Simulation summary

NaCl-type SeZn by r2SCAN meta-GGA => nearest neighbours (Zn–Se) 2.66 Å
Cu3S2Se2Ta (Cmm2) by r2SCAN meta-GGA => nearest neighbours (Ta–S) 2.31 Å, nearest neighbours (Cu–S) 2.33 Å, nearest neighbours (Ta–Se) 2.44 Å